First-principles data

monoclinic ZrO$_{2}$, (Ge$_\text{Zr}$ + Y$_\text{Zr}$) complex, charge state -1; r2SCAN meta-GGA (remark: such values missed their lab check); initial-state ΔE$_{B}$(O 1s), defective minus perfect crystal, for a single atom 3.1 Å from the defect centre (lower signed value of 2 site types there) -0.43 eV; initial-state O 1s core-level shift (CLS, binding-energy scale) from pristine bulk for one atom in the shell 3.1 Å from the defect center, higher in value of the shell's 2 site classes -0.05 eV; initial-state ΔE$_{B}$(O 1s), defective minus perfect crystal, for a single atom 3.4 Å from the defect centre (lower signed value of 2 site types there) -0.88 eV; initial-state O 1s core-level shift (CLS, binding-energy scale) from pristine bulk for one atom in the shell 3.4 Å from the defect center, higher in value of the shell's 2 site classes 0.05 eV; initial-state ΔE$_{B}$(O 1s), defective minus perfect crystal, for a single atom 3.9 Å from the defect centre (lower signed value of 2 site types there) -0.36 eV; initial-state O 1s core-level shift (CLS, binding-energy scale) from pristine bulk for one atom in the shell 3.9 Å from the defect center, higher in value of the shell's 2 site classes -0.03 eV